Calculated properties

| Formula | Space group | Theory | Result |
|---|---|---|---|
| Ti2FeNiPt2Al2 | P-4m2 | r2SCAN meta-GGA | 3d-projected electron count per Ti site in the occupied bands 2.9; occupied Ti 3d band center relative to the Fermi level -2.74 eV; 3d-projected electron count per Fe site in the occupied bands 6.9; occupied Fe 3d band center relative to the Fermi level -1.91 eV; 3d-projected electron count per Ni site in the occupied bands 8.9; occupied Ni 3d band center relative to the Fermi level -2.00 eV |
| KPbSb | P63mc | r2SCAN+rVV10 | 3p-projected electron count per K site in the occupied bands 6.0; band center ε_3p − E_VBM of occupied K states -15.12 eV; 6s-projected electron count per Pb site in the occupied bands 1.8; band center ε_6s − E_VBM of occupied Pb states -8.50 eV; 6p-projected electron count per Pb site in the occupied bands 2.5; band center ε_6p − E_VBM of occupied Pb states -2.43 eV |